## CaAg<sub>2</sub>Cl<sub>4</sub> (No. 12)
PBEsol results
transverse sound velocity v<sub>t</sub> of the polycrystalline aggregate: 1.374 km/s
θ<sub>D</sub> from elastic constants: 157.4 K

## InBPSb (No. 160)
PBEsol results
transverse sound velocity v<sub>t</sub> of the polycrystalline aggregate: 2.939 km/s
θ<sub>D</sub> from elastic constants: 349.5 K

## BiCd<sub>4</sub>Na<sub>2</sub>K<sub>2</sub>As<sub>3</sub> (No. 107)
PBEsol results
transverse sound velocity v<sub>t</sub> of the polycrystalline aggregate: 1.621 km/s
θ<sub>D</sub> from elastic constants: 179.9 K

## PdTa<sub>3</sub> (No. 65)
HSEsol results
transverse sound velocity v<sub>t</sub> of the polycrystalline aggregate: 1.852 km/s
θ<sub>D</sub> from elastic constants: 243.6 K

## GaNbTaB (No. 8)
PET-OMat-S (machine-learned potential) results
transverse sound velocity v<sub>t</sub> of the polycrystalline aggregate: 3.097 km/s
θ<sub>D</sub> from elastic constants: 412.6 K

## K3RbCl4F4 (Amm2)
SevenNet-l3i5 (machine-learned potential) results
transverse sound velocity v<sub>t</sub> of the polycrystalline aggregate: 1.500 km/s
θ<sub>D</sub> from elastic constants: 173.5 K

## Ga<sub>5</sub>P<sub>4</sub>Sb (No. 8)
PET-OMAD-S (machine-learned potential) results
transverse sound velocity v<sub>t</sub> of the polycrystalline aggregate: 2.930 km/s
θ<sub>D</sub> from elastic constants: 348.9 K

## TaLiNaCsS<sub>4</sub> (No. 82)
Hartree-Fock results
transverse sound velocity v<sub>t</sub> of the polycrystalline aggregate: 1.710 km/s
θ<sub>D</sub> from elastic constants: 180.9 K